Computed values

SrAl2S4 (Fddd) by DFT (r2SCAN) → ε_s 7.9
cubic sodium tetraselenophosphate (I-43m, cubic) by DFT (r2SCAN) → ε_s 11.3
ZnMgO2 (Pmc21, orthorhombic) by DFT (r2SCAN) → ε_s 7.0
spinel manganese ferrite by r2SCAN+U and HSE06 → ε_s 16.5 [lab value: static permittivity 9.3 (polycrystal, 298 K)]
EuCsAsS3 (P21/c, monoclinic) by r2SCAN+rVV10 and HSE06 → ε_s 10.2
LiMnP3O9 (P212121) by r2SCAN+U and HSE06 → ε_s 6.9
Y2Ba3F12 (P4/mbm, tetragonal) by DFT (r2SCAN) → ε_s 13.3
ZrP2S7 (Fddd) by r2SCAN and r2SCAN+rVV10 → ε_s 7.6
wurtzite-derived zinc titanium nitride by DFT (r2SCAN) → ε_s 14.7
Cd4SeS3 (Pmn21, orthorhombic) by r2SCAN and r2SCAN+rVV10 → ε_s 9.0
K2CN2 (C2/m) by DFT (r2SCAN) → ε_s 6.4
MnSnF6 (R-3) by r2SCAN+U and HSE06 → ε_s 5.6
ZnMg2Te3 (Cc, monoclinic) by r2SCAN and r2SCAN+rVV10 → ε_s 8.2
NbLi2O3 (C2/m, monoclinic) by DFT (r2SCAN) → ε_s 21.4
GaCsS2-mC16 by r2SCAN and r2SCAN+rVV10 → ε_s 7.2
LiH2C5O4 (P-1) by DFT (r2SCAN) → ε_s 3.9
SrCuSi4O10 (P4/ncc) by r2SCAN and HSE06 → ε_s 5.7
tetragonal NiPr2O4 (I4/mmm, tetragonal) by r2SCAN+U and HSE06 → ε_s 37.8
ScInP2O8 (I-4m2, tetragonal) by DFT (r2SCAN) → ε_s 10.1
olivine iron germanium sulfide by r2SCAN and HSE06 → ε_s 11.7
HgRhF6 (R-3) by r2SCAN and HSE06 → ε_s 7.2
chalcopyrite-type CuPN2 by DFT (r2SCAN) → ε_s 10.3
IrGd6O12 (R-3, rhombohedral) by r2SCAN and PBEsol+U → ε_s 21.5
scheelite-type silver periodate by DFT (r2SCAN) → ε_s 10.2